According to r2SCAN-D4//ωB97X-D3(BJ), the ligand redistribution AlH(CH3)2(g) + SiH2Cl2(g) → AlH(CH3)Cl(g) + SiH2ClCH3(g) (remark: not checked against measurements) has a 298 K reaction enthalpy of -83.3 kJ mol⁻¹.
At the PBE0-D3(BJ) level, the gas-phase reaction Hf(N(CH3)2)3Cp → Hf(N(CH3)2)2Cp + N(CH3)2 (remark: not checked against measurements) shows a ΔH_298K of reaction of 357.4 kJ mol⁻¹ and a reaction entropy change, ΔSr, at 298 K and 1 bar of 200 J/(mol K).
At the PBE0-D3(BJ) level, the gas-phase reaction SbH2(NCO) → SbH + HNCO (remark: not checked against measurements) shows a ΔH_298K for the reaction of 106.4 kJ mol⁻¹ and a ΔS(298 K, 1 bar) for the reaction of 131 J/(mol K).
According to PBE0-D3(BJ)//ωB97X-D3(BJ), the gas-phase ligand exchange Ti(CH3)Cl3 + AlH3 → TiH(CH3)Cl2 + AlH2Cl (remark: not checked against measurements) has a 298 K reaction enthalpy of 30.4 kJ mol⁻¹.
According to r2SCAN-D4//ωB97X-D3(BJ), the ligand redistribution SnCl2(g) + Si2H6(g) → SnHCl(g) + SiH3SiH2Cl(g) (remark: not checked against measurements) has a 298 K reaction enthalpy of 68.8 kJ mol⁻¹.
According to ωB97M-V//ωB97X-D3(BJ), the ligand redistribution SiBr4(g) + SiH2Cl2(g) → SiBr3Cl(g) + SiH2BrCl(g) (remark: not checked against measurements) has a 298 K reaction enthalpy of -0.7 kJ mol⁻¹, a reaction Gibbs energy ΔrG at 100 °C and 1 bar of -7.9 kJ mol⁻¹, a reaction Gibbs energy ΔrG at 200 °C and 1 bar of -10.1 kJ mol⁻¹, a reaction Gibbs energy ΔrG at 300 °C and 1 bar of -12.2 kJ mol⁻¹ and a reaction Gibbs energy ΔrG at 400 °C and 1 bar of -14.4 kJ mol⁻¹.
At the PBE0-D3(BJ) level, the gas-phase reaction AlH2(N(CH3)2) → AlH2 + N(CH3)2 (remark: not checked against measurements) shows a ΔH_298K of reaction of 378.1 kJ mol⁻¹ and a reaction entropy change, ΔSr, at 298 K and 1 bar of 180 J/(mol K).
At the rev-vdW-DF2//PBE0-D3(BJ) level, the gas-phase reaction Ti(N(CH3)2)4 → Ti(CH3NCH2)(N(CH3)2)2 + HN(CH3)2 (remark: not checked against measurements) shows a ΔH_298K of reaction of 206.5 kJ mol⁻¹.
According to ωB97M-V//ωB97X-D3(BJ), the gas-phase reaction MoCl5 + Si(OCH3)(OSiH3)3 → Mo(CH3O)Cl4 + SiCl(OSiH3)3 (second reactant: a molecular model of a methoxy group; surface modeled: silica) (remark: not checked against measurements) has a 298 K reaction enthalpy of -29.3 kJ mol⁻¹, a reaction Gibbs energy ΔrG at 100 °C and 1 bar of -34.1 kJ mol⁻¹, a reaction Gibbs energy ΔrG at 200 °C and 1 bar of -35.3 kJ mol⁻¹, a reaction Gibbs energy ΔrG at 300 °C and 1 bar of -36.4 kJ mol⁻¹ and a reaction Gibbs energy ΔrG at 400 °C and 1 bar of -37.6 kJ mol⁻¹.
At the r2SCAN+rVV10//PBE0-D3(BJ) level, the gas-phase reaction AlH2I → AlHI + H (remark: not checked against measurements) shows a ΔH_298K of reaction of 326.1 kJ mol⁻¹.
At the PBE0-D3(BJ) level, the gas-phase reaction PH2(OH) → PH + H2O (remark: not checked against measurements) shows a ΔH_298K for the reaction of 196.3 kJ mol⁻¹ and a ΔS(298 K, 1 bar) for the reaction of 134 J/(mol K).
At the ωB97M-V//ωB97X-D3(BJ) level, the ligand redistribution IrCl3(g) + Zn(C2H5)2(g) → Ir(C2H5)Cl2(g) + Zn(C2H5)Cl(g) (remark: not checked against measurements; a species has a lower, rearranged form; strong spin-orbit coupling is left out) shows a 298 K reaction enthalpy of -179.3 kJ mol⁻¹, a reaction Gibbs energy ΔrG at 100 °C and 1 bar of -179.0 kJ mol⁻¹, a reaction Gibbs energy ΔrG at 200 °C and 1 bar of -179.1 kJ mol⁻¹, a reaction Gibbs energy ΔrG at 300 °C and 1 bar of -179.2 kJ mol⁻¹ and a reaction Gibbs energy ΔrG at 400 °C and 1 bar of -179.3 kJ mol⁻¹.
According to CCSD(T)//PBE0-D3(BJ), the gas-phase reaction SiCl4 + H2S → SiCl3(SH) + HCl (remark: not checked against measurements) has a ΔH_298K for the reaction of 32.3 kJ mol⁻¹.
According to PW6B95-D3(BJ)//ωB97X-D3(BJ), the ligand redistribution AlF3(g) + Al(CH3)3(g) → Al(CH3)F2(g) + Al(CH3)2F(g) (remark: not checked against measurements) has a 298 K reaction enthalpy of -40.8 kJ mol⁻¹.
At the r2SCAN-D4//PBE0-D3(BJ) level, the gas-phase reaction Ag(OtBu) → Ag(OH) + Me2C=CH2 (remark: not checked against measurements) shows a ΔH_298K for the reaction of 74.2 kJ mol⁻¹.
According to ωB97M-V//ωB97X-D3(BJ), the gas-phase oxidative addition Mo(CH2CHCH2)Cp(CO) + CH3CH2I → Mo(CH2CHCH2)(C2H5)CpI(CO) (remark: this method missed its lab check on transition metals' reaction enthalpies) has a 298 K reaction enthalpy of -101.7 kJ mol⁻¹, a reaction Gibbs energy ΔrG at 100 °C and 1 bar of -26.7 kJ mol⁻¹, a reaction Gibbs energy ΔrG at 200 °C and 1 bar of -6.6 kJ mol⁻¹, a reaction Gibbs energy ΔrG at 300 °C and 1 bar of 13.4 kJ mol⁻¹ and a reaction Gibbs energy ΔrG at 400 °C and 1 bar of 33.2 kJ mol⁻¹.
At the CCSD(T)//PBE0-D3(BJ) level, the gas-phase reaction PCl3 + HF → PFCl2 + HCl shows a ΔH_298K for the reaction of -31.8 kJ mol⁻¹.
According to ωB97M-V//PBE0-D3(BJ), the gas-phase reaction Zn(C2H5)(acac) → Zn(C2H5)(CH3) + CH3C(O)CHCO (acac: acetylacetonate) (remark: not checked against measurements) has a ΔH_298K of reaction of 225.5 kJ mol⁻¹.
According to ωB97M-V//PBE0-D3(BJ), the gas-phase reaction Sb(NEt2)3 → SbH(NEt2)2 + EtN=CHMe (remark: not checked against measurements) has a ΔH_298K for the reaction of 88.6 kJ mol⁻¹, a reaction free energy at 298 K and 1 bar of 28 kJ mol⁻¹, a reaction free energy at 500 K and 1 bar of -15 kJ mol⁻¹ and a reaction free energy at 700 K and 1 bar of -59 kJ mol⁻¹.
At the optB88-vdW//PBE0-D3(BJ) level, the gas-phase reaction C2H4 → CH2CH + H shows a ΔH_298K of reaction of 452.4 kJ mol⁻¹.
According to CCSD(T)//PBE0-D3(BJ), the gas-phase reaction MoO2F → MoO2 + F (remark: a large T1 diagnostic) has a ΔH_298K of reaction of 566.6 kJ mol⁻¹.
According to RPBE//PBE0-D3(BJ), the gas-phase reaction NHCHCHNH → NHCHCN + H2 (remark: not checked against measurements) has a ΔH_298K of reaction of 58.0 kJ mol⁻¹.
According to PBE0-D3(BJ)//ωB97X-D3(BJ), the gas-phase abstraction CuCl + SiH3 → Cu + SiH3Cl (remark: the same calculation in ωB97M-V missed its lab check on transition metals' reaction enthalpies) has a 298 K reaction enthalpy of -94.3 kJ mol⁻¹.
At the ωB97M(2)//PBE0-D3(BJ) level, the gas-phase reaction HfI4 + H2S → HfI3(SH) + HI (remark: not checked against measurements) shows a ΔH_298K for the reaction of 55.9 kJ mol⁻¹.
At the ωB97M(2)//PBE0-D3(BJ) level, the gas-phase reaction SiF3I → SiF3 + I shows a ΔH_298K of reaction of 329.5 kJ mol⁻¹.
According to r2SCAN-D4//ωB97X-D3(BJ), the vapor-phase conversion of W(CO)5 into WH(CH3)(CO)5 via CH4 oxidative addition (remark: the same calculation in ωB97M-V missed its lab check on transition metals' reaction enthalpies) has a 298 K reaction enthalpy of 60.4 kJ mol⁻¹.
According to ωB97M-V//ωB97X-D3(BJ), the gas-phase ligand exchange MoH2Cp2 + Al(CH3)3 → MoH(CH3)Cp2 + AlH(CH3)2 (remark: not checked against measurements) has a 298 K reaction enthalpy of 83.3 kJ mol⁻¹, a reaction Gibbs energy ΔrG at 100 °C and 1 bar of 83.9 kJ mol⁻¹, a reaction Gibbs energy ΔrG at 200 °C and 1 bar of 83.7 kJ mol⁻¹, a reaction Gibbs energy ΔrG at 300 °C and 1 bar of 83.5 kJ mol⁻¹ and a reaction Gibbs energy ΔrG at 400 °C and 1 bar of 83.3 kJ mol⁻¹.
According to PBE0-D3(BJ)//ωB97X-D3(BJ), gas-phase silyl group transfer between WCl5 and SiH4 producing W(SiH3)Cl4 and HCl (remark: not checked against measurements; strong spin-orbit coupling is left out) has a 298 K reaction enthalpy of 65.5 kJ mol⁻¹.
At the ωB97M-V//PBE0-D3(BJ) level, the gas-phase reaction Se(NEtMe)2 + NH3 → Se(NH2)(NEtMe) + HNEtMe (remark: not checked against measurements) shows a ΔH_298K for the reaction of 12.4 kJ mol⁻¹, a reaction free energy at 298 K and 1 bar of 3 kJ mol⁻¹, a reaction free energy at 500 K and 1 bar of -6 kJ mol⁻¹ and a reaction free energy at 700 K and 1 bar of -14 kJ mol⁻¹.
According to PBE0-D3(BJ)//ωB97X-D3(BJ), the gas-phase ligand-transfer reaction leading from TiI4 + Al(N(CH3)2)3 to Ti(N(CH3)2)I3 + Al(N(CH3)2)2I (remark: not checked against measurements) has a 298 K reaction enthalpy of -51.8 kJ mol⁻¹.
At the CCSD(T)//PBE0-D3(BJ) level, the gas-phase reaction WBr6 + H2 → WHBr5 + HBr (remark: not checked against measurements) shows a ΔH_298K for the reaction of 46.5 kJ mol⁻¹.
At the r2SCAN+rVV10//PBE0-D3(BJ) level, the gas-phase reaction Si(CH3)3(N(CH3)2) → Si(CH3)3(N(CH2)(CH3)) + H (remark: not checked against measurements) shows a ΔH_298K of reaction of 358.8 kJ mol⁻¹.